DFT results

Q: What does SCAN+rVV10 give for a Zn₂Be₂MgS₅(112̄0) slab [R3m] (slab thickness = 7.3 Å)?
A: The calculated minimum direct energy gap is 3.520 eV.

Q: What does EV93 give for the (100) surface of FeAsTe [P21/c] (11.2 Å film) (remark: doubtful: the gap is so narrow that the bands may be crossed or inverted)?
A: The calculated minimum direct energy gap is 0.221 eV.